Simulation summary

With r2SCAN meta-GGA, we obtain for a threefold-coordinated Ge atom with one dangling bond and three Ge neighbours, near the interface between GeO2 and Ge(001) (1.5 Å into the Ge from interface 2, total charge 0, reaction: Ge-H + H2O → Ge-OH + H2) (remark: one path at one site in one model; the products have a lower arrangement; not checked against measurements) a final-state energy relative to the isolated neutral passivated site and gas-phase H2O of 0.15 eV.